First-principles data

r2SCAN+D3(BJ)-ATM run on tetragonal LaY₂Ga [P4/mmm, no. 123] finished: density of states within about 0.2 eV of the Fermi level = 0.871 states/eV per atom, mean Fermi velocity = 3.354 10⁵ m/s
r2SCAN+rVV10 run on Mn2Ge [P63/mmc], +1% biaxial strain in the (0001) plane, other dimensions held finished: density of states within about 0.2 eV of the Fermi level = 0.524 states/eV per atom, spin polarisation near the Fermi level = -26.53 %, largest spin moment on one atom = 3.479 μB, energy relative to the unstrained cell = 2.611 meV/atom, mean in-plane stress, positive in tension = 2.781 GPa
DFT-LDA run on tetragonal LaFeSi₃ [I4mm, no. 107] finished: density of states within about 0.2 eV of the Fermi level = 0.457 states/eV per atom
HSE06 hybrid DFT run on tetragonal Ti₄Si₃Pd [P4/mmm, no. 123] finished: density of states within about 0.2 eV of the Fermi level = 0.440 states/eV per atom
r2SCAN meta-GGA run on orthorhombic HfTiSi [Fmmm, no. 69] finished: density of states within about 0.2 eV of the Fermi level = 0.421 states/eV per atom, Drude plasma energy (mean over directions) = 3.151 eV, resistivity times mean free path, ρλ (mean over directions) = 20.91 10⁻¹⁶ Ω m²
SOGGA run on Cu3Al [Imm2] finished: density of states within about 0.2 eV of the Fermi level = 0.291 states/eV per atom, mean Fermi velocity = 8.848 10⁵ m/s
HSE06 hybrid DFT run on TaNiSi [F-43m], -1% biaxial strain in the (001) plane finished: density of states within about 0.2 eV of the Fermi level = 0.491 states/eV per atom, mean Fermi velocity = 5.258 10⁵ m/s, energy relative to the unstrained cell = 2.450 meV/atom, mean in-plane stress, positive in tension = -2.931 GPa
HSE06 hybrid DFT run on monoclinic Lu₃HfPd₄ [Cm, no. 8] finished: density of states within about 0.2 eV of the Fermi level = 0.439 states/eV per atom